First-principles data

In the lab, CdSe (hexagonal, P63mc) shows an electron affinity of 4.95 eV. HSE06@PBE gives zinc blende cadmium selenide (110) in F4̄3m, no. 216 (12.9 Å film) an electron affinity of 4.31 eV.
HSE gives Pb6 S5 Se1 (101̄0) in P3̄m1, no. 164 (7.3 Å film) an electron affinity of 3.98 eV.
HSE06@PBE predicts that Bi1 La1 O1 Se2 (101) in P4/nmm, no. 129 (7.9 Å film) has an electron affinity of 3.98 eV.
LDA predicts that a neutral Te-on-Se antisite in a sheet of Bi2Te2Se (under -1% of biaxial strain in its plane, 35-atom cell) has an electron affinity of 4.54 eV.
GGA-PBEsol gives a two-dimensional crystal of Cl2 I1 P3 Zn6 (remark: doubtful) an electron affinity of 3.53 eV.
PBE+D3(BJ) predicts that a two-dimensional crystal of Mo2 S3 Se3 W1 in Cm, no. 8 (1 layer) (remark: doubtful) has an electron affinity of 3.72 eV.
revPBE gives ordered Mg₀.₅Zn₀.₅O (110) in P4/mmm, no. 123 (4.2 Å film) an electron affinity of 2.92 eV.
HSE06@PBE gives a Sb substitutional (Sb_{P}) in a sheet of P (phosphorus) (12.5% Sb) (remark: doubtful) an electron affinity of 4.03 eV.
In the lab, PbTe (Fm-3m) shows an electron affinity of 4.7 eV. HSE predicts that the (001) surface of rock-salt PbTe in Fm-3m (9.8 Å film) has an electron affinity of 3.62 eV.
LDA predicts that ordered Ga₀.₅In₀.₅Sb (112̄0) in P3m1, no. 156 (4.4 Å film) has an electron affinity of 4.04 eV.
HSE predicts that Bi1 Na2 O4 Sb1 (100) in C2, no. 5 (14.7 Å film) has an electron affinity of 3.87 eV.
GGA-PBE gives the (100) surface of AgCuS (silver copper sulfide) in Cmcm, no. 63 (5.8 Å film) an electron affinity of 3.76 eV.